Computed values

CdZn7Se8 (cadmium zinc selenide) (space group F-43m), (1 1 0) face
functional: DFT (r2SCAN)
remark: on the ZnSe side of (110), next to Se and Zn
barrier to splitting adsorbed H2 in r2SCAN: 1.33 eV
barrier to splitting gaseous H2 in r2SCAN: 1.28 eV
energy of H2's fragments side by side in r2SCAN: 1.23 eV
transition-state energy for splitting H2 in r2SCAN: 1.28 eV

Rh2InAl intermetallic (space group P4/mmm), (1 1 0) face
functional: DFT (r2SCAN)
remark: on (110), next to Rh
barrier to splitting adsorbed H2 in r2SCAN: 0.02 eV
transition-state energy for splitting H2 in r2SCAN: -0.61 eV
energy of H2's fragments side by side in r2SCAN: -0.75 eV

Zr5Pd5Cu2Au8 intermetallic (space group P2/c), (0 1 0) face
functional: DFT (r2SCAN)
remark: on (010), nearest to Cu and Zr
barrier to splitting adsorbed H2 in r2SCAN: 0.31 eV
transition-state energy for splitting H2 in r2SCAN: -0.05 eV

LiRhZnSn intermetallic (space group F-43m), (1 1 0) face
functional: DFT (r2SCAN)
remark: on (110), next to Rh
barrier to splitting adsorbed H2 in r2SCAN: 0.02 eV
transition-state energy for splitting H2 in r2SCAN: -0.19 eV
energy of H2's fragments side by side in r2SCAN: -0.42 eV

Sc4GeS2 (space group Cmcm), (1 3 0) face
functional: DFT (r2SCAN)
remark: on (130), next to Sc
barrier to splitting adsorbed H2 in r2SCAN: 0.19 eV
energy of H2's fragments side by side in r2SCAN: -0.93 eV
transition-state energy for splitting H2 in r2SCAN: -0.05 eV

Y13HfGe7Se7 (space group C2), (010) surface
functional: DFT (r2SCAN)
remark: on the first side of (010), next to Ge and Hf
barrier to splitting adsorbed H2 in r2SCAN: 0.34 eV
energy of H2's fragments side by side in r2SCAN: -0.07 eV
transition-state energy for splitting H2 in r2SCAN: -0.02 eV

LiMgNiZn3 (space group R3m), (10-11) surface
functional: DFT (r2SCAN)
remark: on the NiZn2 side of (10−11), next to Ni
barrier to splitting adsorbed H2 in r2SCAN: 0.08 eV
transition-state energy for splitting H2 in r2SCAN: -0.34 eV
energy of H2's fragments side by side in r2SCAN: -0.57 eV

KW3Te3 (potassium tungsten telluride) (space group R-3), (10-11) face
functional: DFT (r2SCAN)
remark: on (10−11), next to K and W
barrier to splitting adsorbed H2 in r2SCAN: 0.28 eV
energy of H2's fragments side by side in r2SCAN: -1.10 eV
transition-state energy for splitting H2 in r2SCAN: -0.11 eV

Mg3Pd20Si6 (space group I4/mmm), (001) surface
functional: DFT (r2SCAN)
remark: on the Pd side of (001), next to Pd
barrier to splitting adsorbed H2 in r2SCAN: 0.10 eV
energy of H2's fragments side by side in r2SCAN: -0.71 eV
transition-state energy for splitting H2 in r2SCAN: -0.08 eV

ZrNb3C4 (zirconium niobium carbide) (space group R-3m), (01-18) face
functional: DFT (r2SCAN)
remark: on (01−18), next to C and Zr
barrier to splitting adsorbed H2 in r2SCAN: 0.63 eV
barrier to splitting gaseous H2 in r2SCAN: 0.47 eV
energy of H2's fragments side by side in r2SCAN: 0.27 eV
transition-state energy for splitting H2 in r2SCAN: 0.47 eV

MoAlSi (space group Fdd2), (010) surface
functional: DFT (r2SCAN)
remark: on (010), nearest to Mo
barrier to splitting adsorbed H2 in r2SCAN: 0.06 eV
transition-state energy for splitting H2 in r2SCAN: -0.71 eV
energy of H2's fragments side by side in r2SCAN: -1.03 eV

Ru5Os3PdPt intermetallic (space group R-3m), (0001) face
functional: DFT (r2SCAN)
remark: on (0001), next to Pd
barrier to splitting adsorbed H2 in r2SCAN: 0.04 eV
energy of H2's fragments side by side in r2SCAN: -1.02 eV
transition-state energy for splitting H2 in r2SCAN: -0.22 eV

MnPt4 intermetallic (space group P2/m), (0 0 1) face
functional: DFT (r2SCAN)
remark: on (001), next to Pt
barrier to splitting adsorbed H2 in r2SCAN: 0.00 eV
transition-state energy for splitting H2 in r2SCAN: -0.19 eV
energy of H2's fragments side by side in r2SCAN: -0.79 eV

Mg8ZrHg7 (space group Pmm2), (114) surface
functional: DFT (r2SCAN)
remark: on the second side of (114), next to Zr
barrier to splitting adsorbed H2 in r2SCAN: 0.34 eV
transition-state energy for splitting H2 in r2SCAN: -0.12 eV

NiCu4Zn intermetallic (space group C2), (0 0 1) face
functional: DFT (r2SCAN)
remark: on (001), nearest to Ni
barrier to splitting adsorbed H2 in r2SCAN: 0.13 eV
transition-state energy for splitting H2 in r2SCAN: -0.31 eV
energy of H2's fragments side by side in r2SCAN: -0.69 eV

CuInSeS (space group I212121), (012) surface
functional: DFT (r2SCAN)
remark: on (012), nearest to In and Se
barrier to splitting adsorbed H2 in r2SCAN: 0.53 eV
barrier to splitting gaseous H2 in r2SCAN: 0.47 eV
energy of H2's fragments side by side in r2SCAN: 0.01 eV
transition-state energy for splitting H2 in r2SCAN: 0.47 eV